Calculated properties

palladium replacing one aluminum atom in the outermost layer of the (110) surface of CoAl terminated by aluminum and cobalt by rev-vdW-DF2 => height of Pd above the clean surface's top atoms 0.03 Å, displacement of Pd from the lattice site 0.03 Å, distance from Pd to the nearest Co 2.52 Å, distance from Pd to the nearest Al 2.76 Å, Bader charge of Pd -0.59 e, largest displacement of a host atom 0.08 Å
Cr_i in a-SiN:H ([H] = 20 at.%), total charge +2, EF halfway between the band edges, sample mean over cells with the metal at each cell's lowest-energy site by PBEsol on r2SCAN geometries (remark: not checked against measurements; the glass is a bond-switching model; the guest binds to a flaw of the glass in some cells) => solution energy (against bulk Cr) 2.66 eV, solution energy (against a free Cr atom) -2.09 eV